DFT results

WC-type RuB (11-20) surface, 7.1 Å slab / HSE06 / calculated Eg: 0.00 eV
D022 NbAl3, substitutional Pt impurity at the Nb site (PtNb), 1-in-9 replacement / PBEsol / substitution energy: 0.53 eV